Computed values

CHCH(C)O adsorbed on Mo(111) by r²SCAN+rVV10//rev-vdW-DF2 (remark: the same calculation in rev-vdW-DF2 missed its lab check) -> formation energy E_f with respect to gaseous CH4, H2O and H2 2.17 eV
SiF(ads) on Rh(111) by RPBE//rev-vdW-DF2 (remark: the same calculation in rev-vdW-DF2 missed its lab check) -> formation energy E_f with respect to gaseous HF, SiH4 and H2 -2.58 eV
NCCN(ads) on Ru(10-15) by RPBE//rev-vdW-DF2 (remark: the same calculation in rev-vdW-DF2 missed its lab check) -> formation energy E_f with respect to gaseous NH3, CH4 and H2 5.03 eV
adsorbed Ti(CH3CH(CH2)CH3)Cl3 on the aluminum-terminated (110) surface of Al3Ti by r²SCAN+rVV10//rev-vdW-DF2 (remark: the same calculation in rev-vdW-DF2 missed its lab check) -> formation energy referenced to solid Ti and gas-phase CH4, HCl and H2 -3.34 eV